{"formula": "Pt2Ag", "sg": "#164", "xc": "AM05", "basal-plane resistivity scaling figure of merit (ρ_0λ) [10⁻¹⁶ Ω m²]": 5.247, "bulk resistivity × MFP, c direction [10⁻¹⁶ Ω m²]": 8.976}